{"compound": "gaseous InO2", "system": "name: indium dioxide", "method": "ωB97M-V//ωB97X-D3(BJ)", "O 2p AO contribution to the excess-electron MO (optimized anion) [%]": 93, "In 5p AO contribution to the excess-electron MO (optimized anion) [%]": 4, "RMS orbital radius of the additional electron in the relaxed negative ion [Å]": 1.4}
{"compound": "gaseous Si(O)Me", "system": "name: methyloxosilicon", "method": "ωB97M-V//ωB97X-D3(BJ)", "O 2p AO contribution to the excess-electron MO (optimized anion) [%]": 27, "Si 3p AO contribution to the excess-electron MO (optimized anion) [%]": 24, "Si 3s AO contribution to the excess-electron MO (optimized anion) [%]": 22, "C 2p AO contribution to the excess-electron MO (optimized anion) [%]": 12, "portion of the geometry-optimised anion's extra-electron orbital falling outside the shells occupied in the free atoms [%]": 8, "RMS orbital radius of the additional electron in the relaxed negative ion [Å]": 1.9}